Calculated properties

r2SCAN predicts that a S-on-N substitution (next to 4 Hf and 2 Zr) in Hf₃N₄Zr (Pm-3m, no. 221) (substitution level 1/16) has a near-Fermi-level density of states (DOS, window half-width ≈ 0.4 eV) of 0.299 states/eV per atom.
PBEsol predicts that 3C-CSi (F-43m, no. 216) has a B_0 of 223 GPa. As measured, it has a bulk modulus of 220 GPa (β).
r2SCAN+D3(BJ) gives As₃SbSe₂Te₄ (Pm, no. 6) a calculated energy of the lowest unoccupied state relative to the highest occupied state of 0.000 eV.
HSE06@PBE predicts that Sn substituting for As in K2AgAs (Cmcm) (25% Sn) has a calculated energy of the lowest unoccupied state relative to the highest occupied state of 0.633 eV, a total spin moment m_s of the cell of 1 Bohr magnetons and a largest single-site spin moment (m_max) of 0.152 Bohr magnetons.